First-principles data

compound, symmetry, method, permittivity at 633 nm (ε1), permittivity at 633 nm (ε2)
Ba2Ir2In, "Immm, orthorhombic", r²SCAN, 2.2, 17
MgCu3P2, "C2/m, monoclinic", r²SCAN, 11, 13
ScTeSe, Cmcm, r2SCAN+rVV10, 9.4, 7.9
Mg2AuZn3, "Fmmm, orthorhombic", r²SCAN, -9.8, 18
Cu4Au3Zn4, Immm, r²SCAN, -17, 5.5
Mg2Rh5Si2As, P4/mbm, r²SCAN, 2.2, 22
YRh6Ga5, Cmmm, r²SCAN, 5.6, 17
Ta2Se3, C2/m, r2SCAN+rVV10, 9.7, 7.7
NaBaAs2, Pnma, r2SCAN+rVV10, 5.7, 2.6
Ca2RhZn2, "Immm, orthorhombic", r²SCAN, -4.2, 15
Zr5Si2As, I4/mcm, r²SCAN, 3.4, 16
Nb2RhIr, "P4/mmm, tetragonal", r²SCAN, 9.2, 31
LaPd2Ag, "Pmmn, orthorhombic", r²SCAN, 1.1, 13
MgIn4SnSe8, R3m, r2SCAN+rVV10, 8.3, 2.0
CaYIrGe2, "C2/m, monoclinic", r²SCAN, 5.8, 14
Sc2RuBi, "P4/mmm, tetragonal", r²SCAN, -0.78, 20
LaPd2PtSi, P4mm, r²SCAN, -2.9, 14
Ni2Rh, Cmcm, r²SCAN, -16, 30
Zn4GaAl4, "I4/mmm, tetragonal", r²SCAN, -32, 40
YSc2Pd4Ga, "R-3m, rhombohedral", r²SCAN, -5.1, 11
Y3Cu4Sn4, Immm, r²SCAN, 6.3, 18
Y5As4S, "I4/m, tetragonal", r²SCAN, 9.5, 6.2
SrNi3Ge2, C2/m, r²SCAN, -5.1, 11
ScPtGa, "Pnma, orthorhombic", r²SCAN, 1.1, 13
HfNb2Be9, "R-3m, rhombohedral", r²SCAN, -1.5, 19
Co2NiRh, "I4/mmm, tetragonal", r²SCAN, -11, 25
Sr3In2Si4, "C2/m, monoclinic", r²SCAN, 13, 18
ZrNi2Zn, "Fm-3m, cubic", r²SCAN, 6.2, 18
ScCu2Si, "Cmcm, orthorhombic", r²SCAN, 0.72, 22
Y2CuSi, Amm2, r²SCAN, 0.36, 16
MgGa6Al, "P4/mmm, tetragonal", r²SCAN, -22, 50
Mg2TlIn, "R-3m, rhombohedral", r²SCAN, -14, 18